First-principles data

We ran r2SCANh on La$_{24}$BiGa$_{7}$O$_{48}$ (Cm, monoclinic) and found that its magnetization M is 0.00 μB/atom.
When Sr$_{3}$Al$_{2}$O$_{6}$ (I4/mmm, tetragonal) is calculated with HSE06, the magnetization M is 0.00 μB/atom.
We ran r2SCAN on Fe$_{3}$Co$_{5}$ (P4/mmm, tetragonal) and found that its magnetization M is 2.25 μB/atom.
When Zr2SiAsTe2 (P-4m2) is calculated with r2SCAN+rVV10, the magnetization M is 0.00 μB/atom.
We ran r2SCANh on Ca$_{8}$CrGe$_{7}$O$_{24}$ (P$\bar{1}$, triclinic) (remark: the magnetic order is undecided) and found that its magnetization M is 0.05 μB/atom.
When La$_{4}$N$_{3}$ (R$\bar{3}$m, rhombohedral) is calculated with rev-vdW-DF2, the magnetization M is 0.00 μB/atom.
When LiBa$_{7}$W$_{8}$O$_{32}$ (I$\bar{4}$, tetragonal) is calculated with r2SCAN (remark: the magnetic order is undecided), the magnetization M is 0.02 μB/atom.
We ran r2SCAN on Am$_{2}$CoAl$_{4}$Ge$_{2}$ (I4/mmm, tetragonal) and found that its magnetization M is 0.00 μB/atom.
When KLiO (P4/nmm, tetragonal) is calculated with r2SCAN+rVV10, the magnetization M is 0.00 μB/atom.
When BaCuGa (P$\bar{6}$m2, hexagonal) is calculated with r2SCAN (remark: the magnetic order is undecided), the magnetization M is 0.21 μB/atom.
When Ga7Sn8RuF40 (No. 2) is calculated with r2SCAN (remark: the magnetic order is undecided), the magnetization M is 0.02 μB/atom.
When Nd$_{2}$Fe$_{4}$Co$_{13}$ (R3m, rhombohedral) is calculated with r2SCAN (remark: 4f moments left out), the magnetization M is 1.70 μB/atom.
When TaCd$_{8}$Zn$_{7}$Si$_{16}$P$_{32}$ (I$\bar{4}$, tetragonal) is calculated with r2SCANh (remark: the magnetic order is undecided), the magnetization M is 0.02 μB/atom.
When γ′-Ni$_{3}$Al (Pm$\bar{3}$m, cubic) is calculated with r2SCAN, the magnetization M is 0.23 μB/atom. As measured, it has a saturation moment per atom of 0.0575 μB (L12).
We ran r2SCAN on Rb$_{2}$ZnSnSe$_{4}$ (I$\bar{4}$, tetragonal) and found that its magnetization M is 0.00 μB/atom.
We ran HSE06 on La2ZnPdO6 (R-3) and found that its magnetization M is 0.00 μB/atom.